## Mn4Al13Si4 (F-43m)
r2SCAN results
nearest-neighbour Mn–Si distance: 2.34 Å
nearest-neighbour Al–Si distance: 2.40 Å
nearest-neighbour Mn–Al distance: 2.42 Å

## Sc6PdAl3 (P21/m)
r2SCAN results
Sc 3d PDOS per atom integrated over occupied states: 1.9
barycentre of the filled part of the Sc 3d band referenced to the Fermi energy: -1.50 eV
Pd 4d PDOS per atom integrated over occupied states: 9.2
barycentre of the filled part of the Pd 4d band referenced to the Fermi energy: -3.66 eV
Al 3p PDOS per atom integrated over occupied states: 2.6
barycentre of the filled part of the Al 3p band referenced to the Fermi energy: -2.27 eV